DFT results

formula	symmetry	system	method	remark	result
BaPdP	P63/mmc, #194	-	r2SCAN+SOC	-	density of states within about 0.2 eV of the Fermi level 0.603 states/eV per atom
Nb5Au(100) slab	Cmmm, #65	film thickness 9.2 Å	PBEsol	-	density of states within about 0.2 eV of the Fermi level 1.150 states/eV per atom
Ba2In3Bi2	-	(100) surface slab, ca. 12 Å thick, in the ordered crystal's own setting	LDA	-	density of states within about 0.2 eV of the Fermi level 0.575 states/eV per atom
Mg3RuPd2Sn3(10-10) slab	P-62m, #189	film thickness 6.6 Å	HSE06	-	density of states within about 0.2 eV of the Fermi level 0.463 states/eV per atom
TiRuRhIn	F-43m, #216	-	PBEsol	-	density of states within about 0.2 eV of the Fermi level 0.150 states/eV per atom; shear modulus (Hill average) 94.22 GPa; Young's modulus (Hill average) 245.9 GPa; elastic constant C11 323.3 GPa; elastic constant C12 153.2 GPa; elastic constant C44 100.9 GPa
GaBi2	I4/mmm, #139	-	LDA	-	density of states within about 0.2 eV of the Fermi level 0.464 states/eV per atom; mean Fermi velocity 10.25 10⁵ m/s
PuOI	P4/nmm, #129	two-dimensional crystal, 2 ML	rev-vdW-DF2	doubtful	density of states within about 0.2 eV of the Fermi level 2.047 states/eV per atom; spin polarisation near the Fermi level 100 %
HfNbMn2	Fm-3m	-	optB88-vdW	-	density of states within about 0.2 eV of the Fermi level 0.808 states/eV per atom; mean Fermi velocity 3.925 10⁵ m/s; spin polarisation near the Fermi level -18.32 %; largest spin moment on one atom 0.288 μB
Ru3Co	P63/mmc	(0001) surface, 8.3 Å film	WC	-	density of states within about 0.2 eV of the Fermi level 1.150 states/eV per atom
IrAl2	Cmcm	(001) surface, 23.1 Å film	BEEF-vdW	-	density of states within about 0.2 eV of the Fermi level 0.272 states/eV per atom
Ta6NbCo6	R-3m	(10-11) surface, 8.4 Å film	r2SCAN	-	density of states within about 0.2 eV of the Fermi level 1.191 states/eV per atom
Zr5Al3(101) slab	I4/mcm, #140	film thickness 4.8 Å	r2SCAN	-	density of states within about 0.2 eV of the Fermi level 1.019 states/eV per atom